compound  space group  method  result
ScAl2B6  P6/mmm  DFT-r2SCAN  optical reflectivity at a wavelength of 589 nm 41.74 %; refractive index at 589 nm 2.796; optical extinction coefficient at a wavelength of 589 nm 2.188; refractive index at 193 nm 2.261; optical extinction coefficient at a wavelength of 193 nm 2.545
La2Te2HF  P-6m2  DFT-r2SCAN  mean atomic volume 23.7 Å³/atom